DFT results

When Bi3AsS2Te4 [R3m] is calculated with PET-OMat-S+D3(BJ) (machine-learned potential), the lowest zone-center optical phonon frequency (negative if imaginary) is -54.92 cm-1.
When Ba2PBr [R-3m] is calculated with PBEsol+D3(BJ), the lowest zone-center optical phonon frequency (negative if imaginary) is 83.36 cm-1.
We ran MACE-MPA-0 (machine-learned potential) on CoLa$_{2}$NiRu$_{2}$ [C2/m, no. 12] and found that its lowest zone-center optical phonon frequency (negative if imaginary) is 49.42 cm-1.
We ran MACE-MPA-0 (machine-learned potential) on Al$_{4}$MnRu$_{5}$ [P4/mmm, no. 123] and found that its lowest zone-center optical phonon frequency (negative if imaginary) is 80.94 cm-1.
When C$_{32}$H$_{34}$N$_{2}$O$_{2}$Te$_{2}$ [P$\bar{1}$, no. 2] is calculated with rVV10, the lowest zone-center optical phonon frequency (negative if imaginary) is 32.39 cm-1.
When CaTl2Bi2 [P63/mmc] is calculated with HSE06 hybrid DFT, the lowest zone-center optical phonon frequency (negative if imaginary) is 14.17 cm-1.
When Hf$_{2}$PtSi$_{4}$Ta [Pmm2, no. 25] is calculated with MACE-MPA-0 (machine-learned potential) (remark: doubtful: it relaxed to a cell whose proportions differ from the given one's by over 8%), the lowest zone-center optical phonon frequency (negative if imaginary) is -35.89 cm-1.
When RbUF6 [R-3] is calculated with DFT (PBEsol), the lowest zone-center optical phonon frequency (negative if imaginary) is 51.22 cm-1.
We ran DFT (PBEsol) on trigonal potassium germanium fluoride (+2.4% (0001) biaxial strain, out-of-plane dimension fixed) and found that its lowest zone-center optical phonon frequency (negative if imaginary) is 50.42 cm-1, its orientationally averaged electronic relative permittivity ε$_{r}$,∞ is 2.059, its direction-averaged n(0) is 1.435 and its linear birefringence (e-ray index minus o-ray index) is -0.015. Experimentally, unstrained K2GeF6 (P-3m1) has a refractive index of 1.383 (at 589 nm, middle principal value).
When C$_{8}$O$_{4}$Te$_{2}$ [Pnnm, no. 58] ((001) biaxial strain, ε = +3%) is calculated with HSE06+D3, the lowest zone-center optical phonon frequency (negative if imaginary) is 25.44 cm-1.
When α-niobium(IV) oxide [I4$_{1}$/a, no. 88] is calculated with vdW-DF3-opt2, the lowest zone-center optical phonon frequency (negative if imaginary) is 67.89 cm-1.
When Br$_{3}$CsLi$_{2}$ [P$\bar{4}$m2, no. 115] is calculated with DFT-LDA, the lowest zone-center optical phonon frequency (negative if imaginary) is 50.79 cm-1.